We ran r2SCAN+rVV10 on Ba2MnS3 (space group Pnma) and found that its nearest neighbours (Mn–S) is 2.39 Å and its nearest neighbours (Ba–S) is 3.09 Å.
We ran r2SCAN on BaAgB3S6 (space group Cc) and found that its nearest neighbours (B–S) is 1.78 Å, its nearest neighbours (Ag–S) is 2.53 Å and its nearest neighbours (Ba–S) is 3.18 Å.
When BaTh(PO4)2 (space group C2/c) is calculated with r2SCAN, the nearest neighbours (P–O) is 1.53 Å, the nearest neighbours (Th–O) is 2.37 Å and the nearest neighbours (Ba–O) is 2.82 Å.
When AgZnInSe3 (space group Cm) is calculated with r2SCAN+rVV10, the nearest neighbours (Zn–Se) is 2.40 Å, the nearest neighbours (In–Se) is 2.55 Å and the nearest neighbours (Ag–Se) is 2.62 Å.
When MoNiP2 (space group P6_3/mmc) is calculated with r2SCAN, the nearest neighbours (Ni–P) is 2.29 Å and the nearest neighbours (Mo–P) is 2.46 Å.
When Ba(N3)2 (space group P21/m) is calculated with r2SCAN, the nearest neighbours (N–N) is 1.16 Å and the nearest neighbours (Ba–N) is 2.89 Å.
We ran r2SCAN+U on Fe2O2(TeO3) (space group P2_1/c) and found that its nearest neighbours (Te–O) is 1.88 Å and its nearest neighbours (Fe–O) is 1.91 Å.
When Lu3AlO6 (space group R-3) is calculated with r2SCAN, the nearest neighbours (Al–O) is 1.93 Å and the nearest neighbours (Lu–O) is 2.16 Å.
When Sr3FeMoO7 (space group I4mm) is calculated with r2SCAN+U, the nearest neighbours (Mo–O) is 1.83 Å, the nearest neighbours (Fe–O) is 1.95 Å and the nearest neighbours (Sr–O) is 2.37 Å.
We ran r2SCAN on Cu2HgO4 (space group I4_1/amd) and found that its nearest neighbours (Cu–O) is 1.83 Å and its nearest neighbours (Hg–O) is 2.24 Å.
We ran r2SCAN+rVV10 on AgIn2SbTe2 (space group I-4m2) and found that its nearest neighbours (Ag–Te) is 2.77 Å and its nearest neighbours (In–Sb) is 2.81 Å.
When TeS2O8 (space group C2/m) is calculated with r2SCAN+rVV10, the nearest neighbours (S–O) is 1.42 Å and the nearest neighbours (Te–O) is 2.15 Å.
We ran r2SCAN+U on BaYFe4O7 (space group C2) and found that its nearest neighbours (Fe–O) is 1.89 Å, its nearest neighbours (Y–O) is 2.23 Å and its nearest neighbours (Ba–O) is 2.75 Å.
We ran r2SCAN on Y2Pd4P3 (space group I-4m2) and found that its nearest neighbours (Pd–P) is 2.27 Å and its nearest neighbours (Y–P) is 3.05 Å.
We ran r2SCAN+U on GeMoO4 (space group I4_1md) and found that its nearest neighbours (Ge–O) is 1.90 Å and its nearest neighbours (Mo–O) is 1.97 Å.
When NaFe3(SO4)2(OH)6 (space group C2) is calculated with r2SCAN+U, the nearest neighbours (H–O) is 0.97 Å, the nearest neighbours (S–O) is 1.47 Å, the nearest neighbours (Fe–O) is 1.99 Å and the nearest neighbours (Na–O) is 2.63 Å.
We ran r2SCAN on SrMgSbF (space group P4/nmm) and found that its nearest neighbours (Sr–F) is 2.54 Å and its nearest neighbours (Mg–Sb) is 2.85 Å.
When YNbO4 (space group P2/c) is calculated with r2SCAN, the nearest neighbours (Nb–O) is 1.86 Å and the nearest neighbours (Y–O) is 2.31 Å.
We ran r2SCAN on olivine-type LiLuSiO4 and found that its nearest neighbours (Si–O) is 1.61 Å, its nearest neighbours (Li–O) is 2.15 Å and its nearest neighbours (Lu–O) is 2.17 Å.
We ran r2SCAN on NaBa3NbO6 (space group R-3c) and found that its nearest neighbours (Nb–O) is 2.02 Å, its nearest neighbours (Na–O) is 2.45 Å and its nearest neighbours (Ba–O) is 2.70 Å.
We ran r2SCAN on GaF3 (space group Cmcm) and found that its nearest neighbours (Ga–F) is 1.89 Å.
We ran r2SCAN+rVV10 on CsAu3S2 (space group P-3m1) and found that its nearest neighbours (Au–S) is 2.33 Å and its nearest neighbours (Cs–S) is 3.73 Å.
When PbBAsO5 (space group P3_1) is calculated with r2SCAN, the nearest neighbours (B–O) is 1.44 Å, the nearest neighbours (As–O) is 1.65 Å and the nearest neighbours (Pb–O) is 2.51 Å.
We ran r2SCAN on SrAg2SnS4 (space group I222) and found that its nearest neighbours (Sn–S) is 2.40 Å, its nearest neighbours (Ag–S) is 2.48 Å and its nearest neighbours (Sr–S) is 3.20 Å.
When La3TiO6 (space group Cmc21) is calculated with r2SCAN+U, the nearest neighbours (Ti–O) is 1.92 Å and the nearest neighbours (La–O) is 2.36 Å.
We ran r2SCAN on Ti2CN (space group R-3m) and found that its nearest neighbours (Ti–C) is 2.13 Å and its nearest neighbours (Ti–N) is 2.15 Å.
We ran r2SCAN on Sr6Al7O16 (space group I-43d) and found that its nearest neighbours (Al–O) is 1.73 Å and its nearest neighbours (Sr–O) is 2.48 Å.
When Ba2CdB6O12 (space group R-3) is calculated with r2SCAN, the nearest neighbours (B–O) is 1.32 Å, the nearest neighbours (Cd–O) is 2.32 Å and the nearest neighbours (Ba–O) is 2.77 Å.
We ran r2SCAN on Cu3NbTeSe3 (space group R3m) and found that its nearest neighbours (Cu–Se) is 2.44 Å, its nearest neighbours (Nb–Se) is 2.44 Å and its nearest neighbours (Cu–Te) is 2.60 Å.
When K2TiS3 (space group C2/c) is calculated with r2SCAN+rVV10, the nearest neighbours (Ti–S) is 2.21 Å and the nearest neighbours (K–S) is 3.14 Å.
We ran r2SCAN+rVV10 on SnTaNbO6 (space group Cm) and found that its nearest neighbours (Nb–O) is 1.79 Å, its nearest neighbours (Ta–O) is 1.86 Å and its nearest neighbours (Sn–O) is 2.21 Å.
When MgS2O6F2 (space group P-3) is calculated with r2SCAN+rVV10, the nearest neighbours (S–O) is 1.44 Å, the nearest neighbours (S–F) is 1.56 Å and the nearest neighbours (Mg–O) is 2.05 Å.